Computed values

formula	symmetry	case	theory	result
YVO4	I41/amd	+3% uniaxial strain along [110], other dimensions held	DFT (PBEsol)	mean distance to the nearest neighbour 1.819 Å; shortest distance from V to its first shell of neighbours 1.716 Å; longest distance from V to its first shell of neighbours 1.716 Å
HfGe5N8	I-4	-	DFT (PBEsol)	mean electron mass 0.22 electron masses
NbW₂Mo₂	Fmmm, no. 69	[100] axis strained uniaxially by +2%	DFT (PBEsol)	density of states within about 0.2 eV of the Fermi level 0.491 states/eV per atom
NaNO2	Imm2	+0.8% uniaxial strain along [010]	DFT (PBE)	mean electron mass 3.34 electron masses